DFT results

## LaAsOSe2 (P4/nmm)
DFT-HSE06 results
theoretical minimum direct band gap: 0.51 eV
theoretical band-gap energy (incl. SOC): 0.44 eV

## Ag6MgSc2 (C2/m)
DFT-r2SCAN results
volume: 18.4 A^3/atom

## Sn3Gd5O (I4/mcm)
DFT-r2SCAN results
number of 5d electrons per gadolinium atom in filled states: 2.0
gadolinium 5d band centre (filled states only, Fermi level at zero): -2.22 eV
number of 4f electrons per gadolinium atom in filled states: 7.0
gadolinium 4f band centre (filled states only, Fermi level at zero): -5.65 eV
number of 5s electrons per tin atom in filled states: 1.3
tin 5s band centre (filled states only, Fermi level at zero): -7.40 eV

## CoNiSe6 (P-1)
DFT-HSE06 results
theoretical bandgap: 0.00 eV

## Bi4Ag3CaBa2 (P-4m2)
r2SCAN+rVV10 results
ε″ (interband, 0.5 eV): 17
ε″ (interband, 0.75 eV): 7.9
ε″ (interband, 1 eV): 7.3
ε″ (interband, 1.25 eV): 5.4
ε″ (interband, 1.5 eV): 6.5
ε″ (interband, 2 eV): 14

## AlPt6Ge (P4/mmm)
DFT-r2SCAN results
first-neighbor distance r(Pt–Al): 2.74 angstrom
minimum Pt–Pt interatomic distance: 2.74 angstrom
first-neighbor distance r(Pt–Ge): 2.76 angstrom

## FeSc6P2 (Pmc2_1)
DFT-r2SCAN results
ρ: 3.75 g/cm³

## CdTe
r2SCAN+rVV10 results
B/G ratio: 3.12
longitudinal wave velocity: 3.24 km/s
transverse elastic wave velocity vt: 1.54 km/s
average speed of sound: 1.73 km/s
θD: 158 K
κL,min: 0.33 W/(m·K)
measured: longitudinal speed of sound = 3.35 km/s (zincblende), transverse speed of sound = 1.7 km/s (zincblende, 300 K), Debye temperature = 160 K (zincblende, calorimetric, low-temperature limit)